Computed values

At the CCSD(T)//PBE0-D3(BJ) level, the gas-phase reaction CdH → Cd + H shows an enthalpy of bond dissociation at 298 K of 67.2 kJ mol⁻¹.

At the CCSD(T)//PBE0-D3(BJ) level, the gas-phase reaction BF → B + F (remark: not checked against measurements) shows an enthalpy of bond dissociation at 298 K of 746.6 kJ mol⁻¹.

At the r²SCAN-D4//PBE0-D3(BJ) level, the gas-phase reaction Fe(dmae)3 → Fe(dmae)2 + dmae (dmae: 2-dimethylaminoethoxo) (remark: not checked against measurements; a ground state's spin is unsure) shows an enthalpy of bond dissociation at 298 K of 264.7 kJ mol⁻¹.

According to ωB97M-V//PBE0-D3(BJ), the gas-phase reaction Si(nPr)F3 → SiF3 + nPr has an enthalpy of bond dissociation at 298 K of 417.6 kJ mol⁻¹, a reaction Gibbs free energy at 298 K and 1 bar of 361 kJ mol⁻¹, a reaction Gibbs free energy at 500 K and 1 bar of 321 kJ mol⁻¹ and a reaction Gibbs free energy at 700 K and 1 bar of 281 kJ mol⁻¹.

At the r²SCAN-D4//PBE0-D3(BJ) level, the gas-phase reaction MoO2(NH2)2 → MoO2(NH2) + NH2 (remark: not checked against measurements) shows an enthalpy of bond dissociation at 298 K of 368.3 kJ mol⁻¹.

According to r²SCAN-D4//PBE0-D3(BJ), the gas-phase reaction ZnH(SiH3) → Zn(SiH3) + H has an enthalpy of bond dissociation at 298 K of 312.0 kJ mol⁻¹.

At the r²SCAN-D4//PBE0-D3(BJ) level, the gas-phase reaction Zr(NH2)4 → Zr(NH2)3 + NH2 (remark: not checked against measurements) shows an enthalpy of bond dissociation at 298 K of 391.5 kJ mol⁻¹.

According to PBE0-D3(BJ), the gas-phase reaction InMe2(Me-amd) → InMe(Me-amd) + Me (Me-amd: N,N'-dimethylacetamidinato) (remark: not checked against measurements) has an enthalpy of bond dissociation at 298 K of 264.5 kJ mol⁻¹ and a reaction entropy at 298 K and 1 bar of 159 J/(mol K).

According to ωB97M(2)//PBE0-D3(BJ), the gas-phase reaction BHCl2 → BCl2 + H (remark: not checked against measurements) has an enthalpy of bond dissociation at 298 K of 440.5 kJ mol⁻¹.

According to ωB97M(2)//PBE0-D3(BJ), the gas-phase reaction Pd(thd)2 → Pd(thd) + thd (thd: 2,2,6,6-tetramethyl-3,5-heptanedionato) (remark: not checked against measurements) has an enthalpy of bond dissociation at 298 K of 377.8 kJ mol⁻¹.

According to ωB97M-V//PBE0-D3(BJ), the gas-phase reaction ReF4 → ReF3 + F has an enthalpy of bond dissociation at 298 K of 448.0 kJ mol⁻¹, a reaction Gibbs free energy at 298 K and 1 bar of 408 kJ mol⁻¹, a reaction Gibbs free energy at 500 K and 1 bar of 380 kJ mol⁻¹ and a reaction Gibbs free energy at 700 K and 1 bar of 353 kJ mol⁻¹.

According to CCSD(T)//PBE0-D3(BJ), the gas-phase reaction GaEtCl2 → GaEtCl + Cl (remark: not checked against measurements) has an enthalpy of bond dissociation at 298 K of 424.7 kJ mol⁻¹.

At the ωB97M-V//PBE0-D3(BJ) level, the gas-phase reaction Si(GeH3)(NMe2)3 → Si(NMe2)3 + GeH3 shows an enthalpy of bond dissociation at 298 K of 315.0 kJ mol⁻¹, a reaction Gibbs free energy at 298 K and 1 bar of 262 kJ mol⁻¹, a reaction Gibbs free energy at 500 K and 1 bar of 225 kJ mol⁻¹ and a reaction Gibbs free energy at 700 K and 1 bar of 189 kJ mol⁻¹.

According to r²SCAN-D4//PBE0-D3(BJ), the gas-phase reaction SiMe3(acac) → SiMe2(acac) + Me (acac: acetylacetonato) has an enthalpy of bond dissociation at 298 K of 152.0 kJ mol⁻¹.

According to r²SCAN-D4//PBE0-D3(BJ), the gas-phase reaction Zr(NMe2) → Zr + NMe2 (remark: not checked against measurements; a ground state's spin is unsure; spin-orbit coupling is treated only roughly) has an enthalpy of bond dissociation at 298 K of 327.8 kJ mol⁻¹.

According to r²SCAN-D4//PBE0-D3(BJ), the gas-phase reaction InCl2(NiPr2) → InCl2 + NiPr2 (remark: not checked against measurements) has an enthalpy of bond dissociation at 298 K of 207.0 kJ mol⁻¹.

According to ωB97M-V//PBE0-D3(BJ), the gas-phase reaction Hf(NMe2)2(OiPr)2 → Hf(NMe2)(OiPr)2 + NMe2 (remark: not checked against measurements) has an enthalpy of bond dissociation at 298 K of 380.9 kJ mol⁻¹, a reaction Gibbs free energy at 298 K and 1 bar of 326 kJ mol⁻¹, a reaction Gibbs free energy at 500 K and 1 bar of 287 kJ mol⁻¹ and a reaction Gibbs free energy at 700 K and 1 bar of 250 kJ mol⁻¹.

At the r²SCAN-D4//PBE0-D3(BJ) level, the gas-phase reaction SiBr(OMe)3 → SiBr(OMe)2 + OMe (remark: not checked against measurements) shows an enthalpy of bond dissociation at 298 K of 466.7 kJ mol⁻¹.

According to ωB97M-V//PBE0-D3(BJ), the gas-phase reaction AlMe2F → AlMe2 + F (remark: not checked against measurements) has an enthalpy of bond dissociation at 298 K of 675.6 kJ mol⁻¹, a reaction Gibbs free energy at 298 K and 1 bar of 638 kJ mol⁻¹, a reaction Gibbs free energy at 500 K and 1 bar of 612 kJ mol⁻¹ and a reaction Gibbs free energy at 700 K and 1 bar of 586 kJ mol⁻¹.

At the CCSD(T)//PBE0-D3(BJ) level, the gas-phase reaction SnEtCl3 → SnEtCl2 + Cl shows an enthalpy of bond dissociation at 298 K of 362.9 kJ mol⁻¹.

According to ωB97M(2)//PBE0-D3(BJ), the gas-phase reaction SiHMe3 → SiMe3 + H has an enthalpy of bond dissociation at 298 K of 397.2 kJ mol⁻¹.

According to PBE0-D3(BJ), the gas-phase reaction Mo(C4H6)(CO)4 → Mo(CO)4 + butadiene (C4H6: butadiene) (remark: not checked against measurements) has an enthalpy of bond dissociation at 298 K of 205.4 kJ mol⁻¹ and a reaction entropy at 298 K and 1 bar of 189 J/(mol K).

According to PBE0-D3(BJ), the gas-phase reaction SiF4(py) → SiF4 + pyridine (py: pyridine) (remark: not checked against measurements) has an enthalpy of bond dissociation at 298 K of 40.2 kJ mol⁻¹ and a reaction entropy at 298 K and 1 bar of 148 J/(mol K).

At the CCSD(T)//PBE0-D3(BJ) level, the gas-phase reaction SnH3(OH) → SnH3 + OH (remark: not checked against measurements) shows an enthalpy of bond dissociation at 298 K of 378.8 kJ mol⁻¹.